Relaxed structures from a DFT study of these cases:
- N on O's site near the interface of amorphous HfO2 on amorphous InGaZn4O7
- N on O's site with added H near the interface of amorphous HfO2 on amorphous InGaZn4O7

They can include metastable forms and reference structures, such as a clean host or a free molecule. Learned potentials proposed many of the starting structures, and made any amorphous part.

A periodic cell (Ga11HHf40In11NO156Zn44, charge +6), relaxed in r2SCAN:
264
Lattice="11 0 0 0 11 0 0 0 26.5684" pbc="T T T"
O 4.427 8.623 0.101
O 2.919 6.549 0.614
O 10.917 7.201 0.598
In 1.533 2.55 0.804
O 9.691 9.613 0.802
O 6.798 9.038 0.907
Zn 0.171 10.867 0.97
Zn 7.287 7.15 1.06
O 6.122 5.594 1.284
Zn 2.785 8.467 1.253
Zn 5.824 1.823 1.436
O 1.342 4.517 1.402
O 5.108 0.009 1.541
In 7.971 10.621 1.535
O 1.789 10.008 1.594
Zn 4.365 6.072 1.886
O 10.843 1.651 1.958
Zn 10.043 8.106 2.104
Zn 3.276 0.084 2.204
O 7.742 1.524 2.261
Zn 5.55 9.233 2.431
O 2.576 1.893 2.495
O 5.334 3.242 2.635
O 8.819 4.177 2.622
Zn 6.856 4.351 2.597
Ga 9.27 2.418 2.672
O 4.227 7.924 2.729
O 8.382 7.291 2.769
Zn 1.493 5.244 3.093
O 3.406 5.548 3.615
O 6.977 10.038 3.621
Zn 0.903 1.876 3.698
In 3.647 3.28 3.733
O 10.149 9.152 3.886
O 0.101 6.308 3.954
In 8.918 5.71 4.068
O 3.836 10.664 4.114
Ga 3.608 7.288 4.338
O 9.834 1.898 4.437
O 1.624 3.582 4.397
Zn 8.078 8.664 4.372
Zn 5.648 0.188 4.463
O 6.932 4.841 4.577
O 2.081 8.364 4.583
Zn 9.999 10.959 4.64
Ga 0.298 7.964 4.755
O 4.902 2.164 5.117
O 1.074 0.32 5.157
Ga 2.535 10.073 5.195
Zn 6.428 3.244 5.382
Zn 0.672 4.84 5.533
O 8.014 7.183 5.637
Zn 6.253 6.232 5.736
O 4.792 7.466 5.706
O 9.722 4.927 5.898
Zn 9.394 2.997 6.049
O 8.834 10.501 6.125
O 10.886 7.982 6.54
O 5.801 10.864 6.527
Ga 0.956 1.307 6.731
Zn 4.325 1.351 6.716
O 1.928 5.785 6.73
O 7.616 2.385 6.81
O 0.18 2.912 6.911
Zn 4.992 9.002 6.859
O 3.055 9.638 6.927
Ga 7.55 0.463 6.951
O 5.494 5.032 7.264
In 9.245 6.58 7.262
Zn 9.958 9.537 7.412
Zn 3.609 5.326 7.484
O 2.597 1.217 7.577
Zn 1.342 7.356 7.791
O 0.055 0.142 7.933
Zn 1.002 4.285 8.004
O 5.079 1.974 8.444
O 7.809 5.342 8.546
O 10.874 5.826 8.519
O 5.9 8.449 8.539
Ga 2.344 10.424 8.509
In 6.477 3.498 8.555
O 9.092 8.259 8.558
O 7.502 0.022 8.785
Zn 5.582 0.134 8.875
O 2.661 4.084 8.938
In 5.916 6.37 9.057
O 3.705 6.758 9.094
O 1.43 8.833 9.094
Zn 3.252 2.265 9.299
H 8.244 5.42 9.457
O 3.978 10.394 9.504
Ga 0.058 0.794 9.645
O 0.108 2.845 9.66
Zn 4.186 8.49 9.764
In 7.664 8.979 9.844
O 1.79 0.563 10.059
O 5.285 4.604 10.132
Ga 10.576 5.743 10.289
Zn 7.855 0.947 10.534
O 7.247 2.744 10.496
N 10.814 3.637 10.588
In 3.188 5.348 10.586
O 9.763 0.42 10.812
O 6.767 7.278 10.849
O 8.888 5.54 10.868
In 0.407 8.639 10.917
O 3.865 1.986 11.17
O 0.851 6.597 11.208
O 9.362 8.514 11.382
Zn 5.439 3.151 11.505
O 7.131 10.403 11.462
O 10.304 3.203 11.626
Zn 8.166 3.952 11.647
In 3.43 10.884 11.588
O 4.49 8.939 11.685
O 2.126 4.428 12.15
Ga 5.506 7.475 12.196
O 1.789 9.576 12.189
O 3.966 6.439 12.264
Zn 8.469 6.916 12.258
Zn 2.437 2.545 12.367
Zn 10.299 1.275 12.471
Zn 8.704 9.902 12.588
Zn 2.95 8.087 12.953
O 1.016 1.453 13.137
Zn 0.792 5.558 13.157
Zn 6.091 10.752 13.211
O 5.148 3.947 13.261
O 4.232 0.259 13.509
O 8.181 3.958 13.502
O 6.669 6.952 13.525
Zn 3.514 4.978 13.6
O 8.973 0.827 13.716
O 6.424 1.702 13.68
O 9.763 6.355 13.676
Zn 1.076 10.506 13.748
O 10.282 9.694 13.927
O 1.475 7.208 13.98
Zn 6.521 4.981 14.053
O 7.295 9.545 14.217
O 2.962 2.758 14.28
Ga 8.013 2.241 14.395
O 0.191 4.074 14.489
Zn 10.687 7.889 14.472
Hf 4.807 2.271 14.737
O 3.927 8.418 14.673
Hf 1.115 2.41 15.118
Hf 9.478 5.012 15.215
O 3.07 5.582 15.334
Zn 3.737 10.32 15.349
O 1.866 0.053 15.379
Hf 8.885 10.312 15.351
Hf 6.838 7.788 15.481
O 7.476 5.617 15.652
O 8.79 3.18 15.793
Hf 2.521 7.517 15.843
O 8.732 8.17 15.9
O 10.732 1.311 16.096
O 5.144 3.802 16.081
O 4.811 0.849 16.168
O 7.735 0.819 16.151
O 0.658 8.329 16.259
O 1.935 3.27 16.766
O 6.13 9.3 16.769
O 9.938 5.922 16.923
O 5.659 6.794 16.865
Hf 3.409 4.66 17.075
O 3.115 9.143 17.076
O 9.863 10.038 17.058
Hf 0.921 10.622 17.169
Hf 9.077 1.969 17.443
Hf 6.625 4.884 17.47
Hf 6.09 0.259 17.559
Hf 10.174 7.88 17.595
O 3.1 6.61 17.671
Hf 4.698 8.2 17.986
O 2.098 0.878 18.102
O 7.548 3.205 18.184
O 10.339 3.492 18.183
O 10.57 0.934 18.535
O 4.919 4.579 18.516
Hf 1.078 2.47 18.619
O 7.845 0.613 18.685
O 7.772 6.008 18.727
O 0.404 9.277 18.82
O 8.74 8.624 18.877
O 5.043 10.078 18.858
O 5.356 1.692 19.137
O 2.373 4.111 19.131
O 0.16 6.592 19.124
Hf 9.55 5.099 19.236
Hf 9.462 10.524 19.582
O 5.592 7.529 19.746
Hf 4.285 3.458 20.109
Hf 7.274 2.109 20.295
Hf 1.656 5.693 20.306
Hf 7.654 7.709 20.289
Hf 4.467 0.149 20.432
O 8.653 3.705 20.461
O 2.501 10.543 20.543
O 0.699 2.212 20.589
O 2.684 7.524 20.61
Hf 1.265 9.008 20.602
O 9.017 1.173 20.791
O 10.89 4.734 20.852
O 3.423 1.866 21.022
O 8.943 6.426 20.992
O 5.985 3.559 21.084
O 10.926 10.487 21.101
O 8.423 9.545 21.204
O 6.251 0.608 21.342
O 3.518 5.008 21.274
Hf 10.005 2.766 21.647
Hf 4.689 7.45 21.625
O 4.719 9.559 21.743
Hf 1.669 0.949 21.854
O 0.011 7.977 22.036
O 6.691 8.105 22.139
O 1.378 5.894 22.407
O 5.8 5.964 22.546
Hf 10.12 5.973 22.584
O 7.851 2.569 22.67
Hf 6.521 10.134 22.709
Hf 9.885 9.899 22.824
O 1.708 3.14 22.904
O 1.698 9.668 22.884
O 10.89 1.197 22.994
Hf 6.565 4.145 23
Hf 2.902 4.596 23.209
O 10.273 3.984 23.277
O 3.597 7.38 23.335
O 8.247 5.506 23.507
Hf 1.55 7.696 23.494
O 8.274 10.888 23.534
O 4.642 3.521 23.617
O 2.604 0.927 23.666
O 8.902 8.219 23.703
Hf 7.093 7.156 24.049
O 5.716 0.624 24.172
Hf 0.462 2.544 24.538
O 10.956 6.747 24.546
O 6.034 8.944 24.481
Hf 7.759 1.532 24.636
O 10.822 9.693 24.674
Hf 4.097 1.905 24.842
O 2.437 5.755 24.831
Hf 1.883 10.472 24.883
O 7.172 3.582 24.989
Zn 9.096 4.177 24.995
O 9.524 2.103 25.169
O 5.607 6.115 25.178
O 2.17 8.481 25.285
Hf 3.941 7.189 25.42
O 2.383 2.979 25.471
Hf 9.838 8.167 25.633
O 3.654 0.065 25.789
O 10.942 4.166 25.787
O 8.155 7.115 25.886
O 0.876 0.922 25.976
Hf 5.537 10.216 26.052
Zn 5.881 4.428 26.239
O 7.228 0.441 26.285
O 5.066 2.653 26.404
Hf 1.054 5.735 26.383

A periodic cell (Ga11HHf40In11NO156Zn44, charge +4), relaxed in r2SCAN:
264
Lattice="11 0 0 0 11 0 0 0 26.5684" pbc="T T T"
O 4.386 8.607 0.086
O 2.892 6.525 0.608
O 10.883 7.16 0.576
In 1.473 2.561 0.801
O 6.739 9.024 0.924
O 9.668 9.554 0.854
Zn 0.123 10.844 0.986
Zn 7.236 7.143 1.078
O 6.077 5.587 1.307
Zn 2.77 8.446 1.28
Zn 5.805 1.813 1.431
O 1.294 4.522 1.429
O 5.08 0.002 1.522
In 7.947 10.584 1.546
O 1.771 10.003 1.558
O 10.793 1.646 1.943
Zn 4.322 6.068 1.914
Zn 3.246 0.098 2.171
O 7.707 1.507 2.238
Zn 10.066 7.994 2.159
O 2.529 1.893 2.481
Zn 5.496 9.242 2.47
O 5.274 3.249 2.59
O 8.771 4.183 2.614
Ga 9.22 2.423 2.652
Zn 6.801 4.349 2.655
O 8.32 7.289 2.77
O 4.177 7.917 2.761
Zn 1.391 5.269 3.148
O 3.354 5.547 3.615
O 6.961 10.045 3.627
Zn 0.857 1.889 3.69
In 3.609 3.286 3.721
O 0.002 6.522 3.692
O 10.093 9.203 3.914
In 8.926 5.718 4.065
O 3.858 10.706 4.073
Zn 8.064 8.648 4.343
O 9.795 1.923 4.408
O 1.582 3.605 4.352
Ga 3.553 7.258 4.399
Zn 5.661 0.247 4.472
O 6.926 4.875 4.595
O 2.068 8.412 4.577
Zn 9.952 10.995 4.63
Ga 0.281 8.014 4.751
O 1.079 0.334 5.125
O 4.866 2.239 5.146
Ga 2.56 10.111 5.162
Zn 6.274 3.434 5.611
O 8.061 7.194 5.648
Zn 0.809 4.715 5.746
Zn 6.279 6.312 5.731
O 4.827 7.542 5.675
O 9.823 4.96 5.847
Zn 9.361 3.04 6.007
O 8.905 10.642 6.212
O 2.106 5.94 6.499
O 10.913 7.987 6.538
O 5.837 10.923 6.505
Ga 0.964 1.271 6.721
Zn 4.32 1.358 6.733
O 0.209 2.899 6.756
O 7.621 2.464 6.855
Zn 5.004 9.061 6.864
O 3.106 9.777 6.9
Ga 7.557 0.543 6.989
O 5.506 4.962 7.194
In 9.315 6.572 7.282
Zn 10.012 9.567 7.414
Zn 3.592 5.274 7.49
O 2.591 1.304 7.591
Zn 1.397 7.281 7.746
O 0.185 0.1 7.989
Zn 0.822 3.96 8.248
O 5.096 2.01 8.446
O 7.824 5.388 8.544
O 10.983 5.764 8.472
O 9.097 8.292 8.501
O 5.913 8.475 8.531
Ga 2.298 10.475 8.512
In 6.525 3.516 8.623
O 7.493 0.067 8.815
Zn 5.581 0.186 8.93
O 2.62 4.129 8.905
In 5.93 6.387 9.046
O 1.551 8.78 9.039
O 3.749 6.767 9.065
Zn 3.268 2.321 9.309
O 10.688 2.809 9.48
H 8.311 5.481 9.453
O 3.969 10.427 9.492
Ga 0.065 0.98 9.671
Zn 4.174 8.521 9.738
In 7.706 8.997 9.821
O 1.79 0.592 10.086
O 5.265 4.63 10.097
Ga 10.773 5.424 10.289
Zn 7.938 1.001 10.539
O 7.231 2.763 10.552
In 3.123 5.431 10.588
N 0.228 3.511 10.713
O 9.017 5.571 10.762
O 6.853 7.287 10.816
In 0.505 8.533 10.82
O 9.825 0.426 10.894
O 1.001 6.515 11.102
O 3.861 2.039 11.17
O 9.479 8.495 11.299
Zn 5.449 3.204 11.496
O 7.274 10.406 11.486
Zn 8.428 3.923 11.566
In 3.416 10.935 11.573
O 10.294 3.309 11.746
O 4.574 8.988 11.656
O 1.832 9.538 12.144
O 4.071 6.482 12.236
Zn 8.605 6.909 12.16
Ga 5.601 7.521 12.157
Zn 2.316 2.609 12.254
O 2.279 4.508 12.267
Zn 9.015 10.054 12.376
Zn 10.311 1.546 12.479
Zn 3.044 8.109 12.927
O 1.057 1.426 13.166
Zn 0.839 5.524 13.164
Zn 6.162 10.725 13.155
O 5.238 3.936 13.284
O 4.305 0.262 13.462
O 8.245 3.976 13.48
O 6.728 6.97 13.504
Zn 3.648 5.021 13.596
O 6.502 1.658 13.721
O 9.814 6.338 13.67
Zn 1.036 10.492 13.662
O 9.13 0.861 13.828
O 1.563 7.204 13.919
O 10.267 9.63 13.866
Zn 6.624 5.021 13.958
O 3.03 2.723 14.236
Ga 8.08 2.282 14.345
O 7.193 9.53 14.305
Zn 10.767 7.864 14.413
O 0.254 4.116 14.569
Hf 4.862 2.283 14.725
O 3.997 8.419 14.702
Hf 1.202 2.437 15.086
Hf 9.484 5.004 15.222
Zn 3.794 10.338 15.228
O 3.137 5.573 15.33
Hf 8.846 10.253 15.292
O 1.879 10.94 15.314
Hf 6.782 7.792 15.475
O 7.469 5.603 15.649
O 8.851 3.138 15.788
Hf 2.551 7.479 15.805
O 8.657 8.172 15.969
O 5.178 3.786 16.114
O 4.828 0.836 16.158
O 0.659 8.119 16.222
O 7.79 0.734 16.252
O 0.05 1.55 16.449
O 2.093 3.225 16.752
O 6.064 9.275 16.822
O 10.086 10.027 16.829
O 5.609 6.779 16.873
O 9.873 5.906 16.957
Hf 3.46 4.664 17.085
O 3 9.15 17.101
Hf 1.129 10.476 17.156
Hf 9.06 1.975 17.489
Hf 6.615 4.897 17.463
Hf 6.077 0.237 17.572
Hf 10.148 7.892 17.562
O 3.079 6.613 17.673
Hf 4.643 8.197 17.999
O 2.136 0.776 18.203
O 7.566 3.252 18.19
O 10.312 3.518 18.235
Hf 1.038 2.389 18.45
O 4.924 4.581 18.55
O 10.443 0.921 18.643
O 7.738 6.057 18.74
O 7.779 0.648 18.775
O 0.419 9.218 18.791
O 8.728 8.702 18.872
O 4.977 10.08 18.863
O 2.34 4.067 19.103
O 0.125 6.579 19.133
O 5.312 1.696 19.172
Hf 9.512 5.104 19.231
O 5.554 7.54 19.739
Hf 9.393 10.571 19.67
Hf 4.235 3.408 20.09
Hf 1.628 5.648 20.277
Hf 7.628 7.715 20.257
Hf 7.233 2.118 20.391
Hf 4.432 0.126 20.457
O 0.719 2.177 20.52
O 8.633 3.698 20.507
O 2.651 7.491 20.607
Hf 1.208 8.955 20.587
O 2.477 10.472 20.596
O 10.864 4.724 20.849
O 8.972 1.174 20.912
O 8.916 6.443 20.986
O 3.41 1.825 21.081
O 5.916 3.578 21.097
O 10.894 10.45 21.113
O 3.452 4.955 21.273
O 8.349 9.552 21.263
O 6.215 0.573 21.362
Hf 10.075 2.765 21.59
Hf 4.649 7.438 21.628
Hf 1.639 0.919 21.837
O 4.709 9.531 21.76
O 10.963 7.959 22.047
O 6.668 8.048 22.123
O 1.337 5.877 22.398
Hf 10.078 5.949 22.573
O 5.71 5.953 22.569
O 7.675 2.531 22.691
Hf 6.545 10.079 22.691
O 1.621 3.118 22.878
O 1.612 9.653 22.935
Hf 9.874 9.899 22.869
O 10.855 1.173 22.976
Hf 6.484 4.141 23.031
Hf 2.834 4.558 23.198
O 10.212 3.954 23.258
O 3.554 7.401 23.34
O 8.197 5.499 23.491
Hf 1.505 7.667 23.502
O 4.574 3.499 23.63
O 8.251 10.884 23.559
O 2.528 0.916 23.689
O 8.852 8.231 23.73
Hf 7.058 7.138 24.063
O 5.673 0.605 24.194
Hf 0.412 2.502 24.532
O 10.9 6.726 24.535
O 6.02 8.93 24.472
Hf 7.689 1.524 24.632
O 10.759 9.702 24.732
Hf 4.051 1.873 24.845
O 2.394 5.742 24.814
Hf 1.834 10.445 24.914
O 7.138 3.592 25.018
Zn 9.059 4.156 24.986
O 9.474 2.088 25.146
O 5.569 6.097 25.188
O 2.106 8.447 25.302
Hf 3.899 7.169 25.418
O 2.335 2.974 25.463
Hf 9.793 8.144 25.657
O 3.611 0.042 25.796
O 10.906 4.14 25.78
O 8.109 7.093 25.9
O 0.826 0.913 25.988
Hf 5.508 10.202 26.051
O 7.209 0.406 26.287
Zn 5.846 4.415 26.278
O 5.033 2.63 26.393
Hf 1.027 5.707 26.385

A periodic cell (Ga11HHf40In11NO156Zn44, charge +5, net moment 1 μB), relaxed in r2SCAN:
264
Lattice="11 0 0 0 11 0 0 0 26.5684" pbc="T T T"
O 4.43 8.59 0.103
O 10.976 7.159 0.606
O 2.931 6.437 0.71
In 1.392 2.564 0.808
O 6.781 8.97 0.917
O 9.67 9.545 0.853
Zn 0.107 10.818 0.967
Zn 7.334 7.106 1.088
O 6.203 5.535 1.297
Zn 2.857 8.38 1.331
O 1.88 10.005 1.26
O 1.173 4.509 1.445
O 5.165 0.01 1.484
Zn 5.79 1.851 1.491
In 7.939 10.561 1.594
O 10.753 1.574 1.963
Zn 4.425 5.849 1.964
Zn 3.299 0.088 2.082
Zn 10.104 8.065 2.133
O 7.664 1.483 2.338
Zn 5.503 9.169 2.441
O 2.541 1.894 2.465
O 5.127 3.396 2.482
O 8.814 4.078 2.643
Zn 6.833 4.275 2.668
O 8.469 7.214 2.745
Ga 9.217 2.323 2.804
O 4.288 7.726 2.778
Zn 1.585 5.572 2.873
Zn 0.902 1.673 3.581
O 7.039 9.936 3.572
O 3.32 5.413 3.74
In 3.627 3.142 3.848
O 10.246 9.091 3.924
O 3.947 10.447 3.904
O 0.19 6.256 3.986
In 8.935 5.624 4.069
Zn 8.146 8.589 4.335
Zn 5.723 0.116 4.415
O 9.904 1.814 4.534
Ga 3.719 7.176 4.458
O 6.975 4.806 4.574
O 2.171 8.271 4.595
Ga 0.377 7.914 4.829
O 1.233 0.255 4.943
Zn 10.142 10.861 4.863
O 5.026 1.961 4.96
O 1.693 3.076 4.953
Ga 2.668 10.024 5.114
Zn 0.792 4.828 5.442
Zn 6.377 3.243 5.457
O 8.107 7.125 5.56
O 4.881 7.353 5.844
O 9.86 4.807 5.853
Zn 6.369 6.066 6.027
Zn 9.424 2.943 6.15
Ga 1.319 1.699 6.283
O 8.98 10.358 6.34
O 5.925 10.741 6.417
O 10.932 7.92 6.602
O 7.666 2.305 6.747
O 1.907 5.738 6.734
Zn 4.647 1.274 6.756
O 5.257 4.421 6.75
O 3.136 9.717 6.877
Ga 7.604 0.394 6.969
Zn 5.042 8.962 6.98
Zn 3.572 4.997 7.232
In 9.261 6.522 7.176
O 2.824 1.427 7.296
O 0.44 0.34 7.441
O 0.159 2.866 7.421
Zn 10.434 9.623 7.47
O 7.473 5.503 7.926
Zn 1.46 7.376 7.966
Zn 0.94 4.541 8.206
Ga 2.258 10.712 8.293
In 6.435 3.706 8.433
O 5.149 2.068 8.503
O 10.788 6.013 8.591
O 5.869 8.378 8.744
O 7.492 0.176 8.784
Ga 0.182 1.597 8.823
O 0.979 9.249 8.81
O 2.717 4.232 8.921
O 8.822 7.829 8.958
Zn 3.234 2.381 9.185
O 2.906 7.243 9.314
Zn 5.573 0.455 9.436
O 3.816 10.536 9.455
In 6.745 6.554 9.628
O 1.704 1.099 9.719
Zn 4.172 8.61 9.759
In 7.558 9.37 9.856
O 9.867 1.226 10.049
O 5.322 5.011 9.977
Ga 9.866 6.65 10.036
O 10.991 3.671 10.091
H 9.76 0.203 10.207
O 7.199 3.137 10.432
In 3.283 5.586 10.481
Zn 7.863 1.357 10.599
In 0.395 9.155 10.777
O 9.452 9.909 10.788
O 8.445 5.839 10.891
O 3.883 2.23 11.115
O 6.527 10.997 11.127
N 10.509 3.752 11.235
O 0.041 7.184 11.308
O 6.904 7.948 11.324
Zn 5.461 3.464 11.371
In 3.438 0.144 11.525
Zn 8.47 4.056 11.599
O 4.341 9.14 11.713
Zn 10.569 1.768 11.929
O 2.099 4.782 12.095
O 1.746 9.976 12.068
Zn 2.446 2.886 12.243
O 4.064 6.603 12.227
O 8.795 1.403 12.489
Zn 2.754 8.231 12.454
Zn 8.842 10.364 12.541
Zn 8.254 7.006 12.557
Ga 5.407 7.874 12.631
Zn 0.533 5.781 12.847
O 1.071 1.679 12.996
Zn 6.214 0.11 13.056
O 5.155 3.971 13.211
O 4.303 0.514 13.438
O 8.312 4.108 13.523
Zn 3.552 5.165 13.562
O 1.595 7.345 13.649
O 6.621 6.896 13.658
O 9.703 6.569 13.773
O 7.477 9.839 13.847
O 10.284 9.866 13.784
Zn 1.045 10.808 13.866
O 6.612 1.794 14.067
Ga 8.35 2.328 14.139
Zn 6.543 4.922 14.079
O 2.969 3.005 14.226
Zn 10.829 8.086 14.304
O 10.994 4.263 14.536
O 4.654 8.34 14.545
Hf 4.82 2.283 14.75
Hf 1.166 2.699 14.99
O 2.223 9.706 15.026
Zn 4.14 10.232 14.965
O 9.504 1.41 15.262
Hf 9.378 5.179 15.343
O 3.163 5.726 15.398
Hf 8.847 10.239 15.379
Hf 2.541 7.653 15.496
Hf 6.5 7.667 15.643
O 1.088 0.877 15.681
O 7.353 5.756 15.728
O 8.434 8.303 16.038
O 8.326 3.565 16.102
O 5.154 3.791 16.051
O 0.654 7.52 16.085
O 4.746 0.753 16.151
O 7.593 0.356 16.487
O 10.452 9.768 16.48
O 1.908 3.345 16.765
O 5.833 9.113 16.937
O 5.373 6.569 17.001
Hf 1.412 10.349 16.993
Hf 3.447 4.664 17.137
O 9.8 5.923 17.17
O 2.899 8.779 17.239
Hf 8.83 1.934 17.273
Hf 6.685 4.623 17.43
Hf 10.214 7.926 17.491
Hf 5.918 0.069 17.676
O 10.269 3.411 18.113
O 2.124 0.745 18.17
O 10.334 0.872 18.211
Hf 4.491 7.938 18.227
O 7.35 2.882 18.324
O 3.01 6.257 18.295
Hf 1 2.313 18.514
O 4.949 4.267 18.506
O 0.393 9.349 18.649
O 7.702 5.798 18.787
O 7.653 0.373 18.916
O 8.797 8.633 18.859
O 4.833 9.87 18.985
O 5.197 1.484 19.227
O 2.383 3.813 19.188
Hf 9.601 5.063 19.204
O 0.312 6.814 19.263
Hf 9.444 10.552 19.578
O 5.673 7.392 19.822
Hf 4.24 3.209 20.086
Hf 1.888 5.659 20.081
Hf 7.715 7.628 20.248
Hf 7.279 1.978 20.324
O 8.69 3.631 20.423
Hf 1.148 8.758 20.39
O 0.712 1.981 20.506
O 2.816 7.549 20.606
O 2.471 10.278 20.588
Hf 4.431 10.962 20.572
O 0.018 4.655 20.725
O 9.072 1.112 20.812
O 9.041 6.371 20.951
O 5.952 3.407 21.094
O 10.958 10.329 21.059
O 3.405 1.649 21.2
O 3.625 4.987 21.177
O 8.429 9.486 21.252
O 6.266 0.473 21.398
Hf 10.096 2.715 21.551
Hf 4.751 7.36 21.667
Hf 1.648 0.694 21.845
O 4.78 9.418 21.894
O 6.785 7.941 22.124
O 0.027 7.961 22.062
O 1.456 5.926 22.319
Hf 10.286 5.882 22.47
O 5.81 5.865 22.647
O 7.888 2.494 22.674
Hf 6.689 9.977 22.666
Hf 9.971 9.825 22.85
O 10.896 1.15 22.938
Hf 6.576 4.035 22.937
O 1.821 3.24 22.95
O 1.675 9.708 23.049
Hf 3.028 4.684 23.13
O 10.383 3.921 23.188
O 3.626 7.25 23.374
O 8.335 5.407 23.499
Hf 1.603 7.699 23.475
O 8.356 10.839 23.547
O 4.683 3.465 23.617
O 8.918 8.203 23.75
O 2.394 0.976 23.806
Hf 7.159 7.057 24.084
O 5.777 0.594 24.206
Hf 0.624 2.456 24.45
O 0.018 6.697 24.524
O 6.142 8.873 24.476
Hf 7.767 1.431 24.62
Hf 4.086 1.86 24.806
Zn 9.168 4.071 24.831
O 10.811 9.67 24.765
O 2.51 5.639 24.873
O 7.216 3.516 24.991
O 9.565 2.135 25.083
Hf 1.882 10.407 25.069
O 5.647 6.091 25.244
O 2.177 8.363 25.313
Hf 3.947 7.106 25.481
O 2.476 2.882 25.611
O 3.727 0.023 25.746
O 0.038 4.072 25.715
Hf 9.867 8.102 25.651
O 8.204 7.016 25.907
O 0.814 0.911 26.015
Hf 5.61 10.159 26.022
Zn 5.976 4.419 26.248
O 7.338 0.337 26.279
O 5.232 2.619 26.336
Hf 1.063 5.68 26.326
